Calculated properties

1. Fe<sub>4</sub>Pt<sub>5</sub>Ni (101) in #123, thickness t = 10.6 Å: EAM (force field) surface formation energy 2.71 J/m²
2. Ga4BP5 in R3m, (11-20) surface, 7.4 Å film: r²SCAN surface formation energy 0.75 J/m²